Calculated properties

rev-vdW-DF2 run on hydroxylated monoclinic HfO2(-111) with terminal and bridging OH densities of 2.3 and 2.3 nm⁻² respectively, band of the O-H stretch of hydrogen-bonded OH bonded to two Hf (the lower in wavenumber of 2 such; one mode per cell) at the reacting site before the step O-H* + O-MoO2Cl* → (O)2MoO2* + HCl (earlier: MoO2Cl2 binds at O-H and loses Cl as HCl), 1.3 nm² per periodic cell (remark: such values missed their lab check in r2SCAN+rVV10; other bonds also changed, which the equation doesn't show) finished: harmonic wavenumber = 3066 cm-1
r2SCAN molecular dynamics run on initially clean asymmetric-dimer Ge(100)-p(2×2) with O added to a coverage of 18.8 × 10¹⁴ atoms/cm², recoil ejection of GeO from the surface, GeO incl. shared ligands, outward surface-normal recoil of 18.21 eV (one trajectory), 3 Ge-O, 1 O-Ge surface bonds, Ge 1.11 Å below the top atom, 1.28 nm² cell, 0 K finished: angle of its flight from the normal (as the GeO2 comes clear) = 56 degrees, kinetic energy of its lateral motion (as the GeO2 comes clear) = 1.01 eV, kinetic energy of its rotation and vibration (as the GeO2 comes clear) = 1.30 eV, kinetic energy of the slab (as the GeO2 comes clear) = 2.59 eV, largest displacement in the slab (as the GeO2 comes clear) = 2.17 Å
HSE06 on r2SCAN geometries run on a-InGaZnO (In:Ga:Zn = 5:1:6), O atom (bonded to 3 In; 2.68 Å from the defect) at an O vacancy holding one H (charge +1; as H on metal; the missing O was bonded to 3 In and 1 Ga; nearest metals Ga at 1.7 Å, In at 2.4 Å, In at 2.4 Å, In at 2.8 Å and Zn at 3.5 Å) (remark: such values missed their lab check; a learned potential made the glass) finished: quadrupole coupling C_Q of ¹⁷O = 5.29 MHz
r2SCAN+rVV10 run on BF3 on unpassivated, bare Pt(111), molecularly adsorbed at 0.94 per nm² finished: shortest nonbonded distance from adsorbate F to surface Pt = 3.14 Å, largest change in B-F bond length on adsorption = 0.004 Å
r2SCAN on HSE06 geometries run on θ-Al2O3 in No. 12, silicon at the aluminum position neighboring interstitial hydrogen, charge +1, spin 1/2, on the Al site with 4 O at a mean 1.77 Å, about C1 symmetry, nucleus: Al with 6 O at 1.86 to 1.99 Å, 4.0 Å from the atom with the most spin (remark: this charge is never the stable one; the isotropic part lacks core polarization) finished: isotropic ²⁷Al hyperfine coupling a = 20.6 MHz, axial ²⁷Al hyperfine coupling b (A∥ = a + 2b) = 1.62 MHz
hybrid DFT (HSE06) run on zinc-blende ZnS in F-43m, Ag on Zn's site, in its lowest form at each charge (remark: not checked against measurements) finished: relaxation volume (charge 0) = 6.3 Å³, slope of the formation energy with tensile biaxial strain in the (001) plane (charge 0, minimum over orientations) = -78 meV/%, slope of the formation energy with tensile biaxial strain in the (001) plane (charge 0, maximum over orientations) = 2 meV/%, slope of the formation energy with tensile strain under uniaxial stress along [110] (charge 0, minimum over orientations) = -39 meV/%, slope of the formation energy with tensile strain under uniaxial stress along [110] (charge 0, maximum over orientations) = 1 meV/%
LAK on r2SCAN geometries run on a-InGaZnO (In:Ga:Zn = 1:3:6), O atom (bonded to 2 Ga and 1 Zn; 1.89 Å from the defect) at interstitial H (charge -1; as a hydroxyl; nearest metals Zn at 2.4 Å, Ga at 2.4 Å, Ga at 2.6 Å, Ga at 2.8 Å and Zn at 3.1 Å) (remark: such values missed their lab check; a learned potential made the glass; metals trap two of the electrons, and in HSE06 such forms are almost never as stable as charge +1; the sign means little, as η is near 1) finished: quadrupole coupling C_Q of ¹⁷O = -3.75 MHz
LC-ωPBE-D3(BJ)/SMD//B3LYP-D4 run on aqueous-phase oxidation of the silicon–germanium bond in Si(GeH3)2(OH)-GeH3 (a model cluster for SiGe) using H2O2 as the oxidant along with NH3, nonconcerted oxidation, 3 additional explicit H₂O, 1 M preformed etchant complex (remark: this method missed its lab check) finished: Gibbs energy of the reactant complex relative to the separated reactants (25 °C) = 15.5 kJ/mol, Gibbs energy of the first transition state relative to the separated reactants (Si-O forms, 25 °C) = 75.5 kJ/mol, Gibbs energy of the intermediate relative to the separated reactants (adduct, 25 °C) = 44.9 kJ/mol, Gibbs energy of the second transition state relative to the separated reactants (Ge-O forms, Si-Ge breaks, O-O breaks and H transfer, 25 °C) = 83.2 kJ/mol, Gibbs energy of the product complex relative to the separated reactants (25 °C) = -426.1 kJ/mol
DFT (PBEsol) run on Co in No. 194, fully relaxed (11-20)[0001] shear deformation (remark: past the first instability in PBEsol) finished: volume change (at 12.2% shear strain) = 0.7 %, volume change (at 14% shear strain) = 0.9 %, volume change (at 15.5% shear strain) = 1.1 %, volume change (at 17.5% shear strain) = 1.3 %, volume change (at 21% shear strain) = 1.7 %
rev-vdW-DF2 run on the reaction Al(acac)I* → Al(acac)* + I* on Al/Cu-terminated η2-CuAl(001) (axes b < c < a), acac: acetylacetonate (remark: this method missed its lab check) finished: activation barrier from the adsorbed reactant = 0.41 eV
r2SCAN+rVV10//rev-vdW-DF2 run on the reaction NH2* → NH* + H* on Si-terminated Mo5Si3(110) (remark: the same calculation in rev-vdW-DF2 missed its lab check) finished: activation barrier from the adsorbed reactant = 1.38 eV
r2SCAN+rVV10//rev-vdW-DF2 run on acac adsorbed on Al-terminated θ-CuAl2(001) precovered with 10.9 Al per nm², 1.83 nm² cell, acac: acetylacetonate (remark: the same calculation in rev-vdW-DF2 missed its lab check on clean surfaces; the surface itself rearranges; the layer rearranges into a higher form than its reference, and a lower one may exist) finished: formation energy (against CH4(g), H2O(g) and H2(g)) = 3.41 eV
r2SCAN+rVV10 run on TMS-functionalized SiO2(101) (α-cristobalite, 2.4 OTMS and 2.4 OH per nm²), band of the bend of OH bonded to Si (mixed with the Si-O stretch of OH bonded to Si; motion of the slab's own bonds; one mode per cell) at the reacting site before the step O-H* + SiMe3(NMe2) → O-SiMe3* + HNMe2, 1.6 nm² per periodic cell (remark: not checked against measurements; one of several forms of this termination; less sure, as it couples to atoms that were held) finished: infrared intensity (per cell, field normal to the surface) = 97 km/mol
HSE06 on r2SCAN geometries run on amorphous In-Ga-Zn oxide (In:Ga:Zn = 2:1:1), O atom (bonded to 4 In; 2.73 Å from the defect) at an O vacancy holding two H (charge 0; as two H on metals; the missing O was bonded to 3 In; nearest metals In at 1.9 Å, In at 2.1 Å, In at 2.3 Å, In at 3.1 Å and Ga at 3.4 Å) (remark: such values missed their lab check; a learned potential made the glass; the sign means little, as η is near 1) finished: quadrupole coupling C_Q of ¹⁷O = 3.35 MHz
PBE0-D3(BJ)//ωB97X-D3(BJ) run on post-reactive complex for MoF6 + In(CH3)3 → Mo(CH3)F5 + In(CH3)2F (ligand exchange, gas phase), calculated as a singlet (remark: not checked against measurements) finished: enthalpy at 298 K relative to the separated reactants = -112.9 kJ/mol
RPBE//rev-vdW-DF2 run on the reaction IrCl(CO)* → IrCl* + CO* on Al/Ir-terminated IrAl(110) precovered with 4.9 I per nm², 1.02 nm² cell finished: activation barrier from the adsorbed reactant = 1.83 eV, reverse activation barrier from the separately adsorbed products = 1.99 eV, energy of the transition state less that on the clean surface, both relative to the gas = 1.46 eV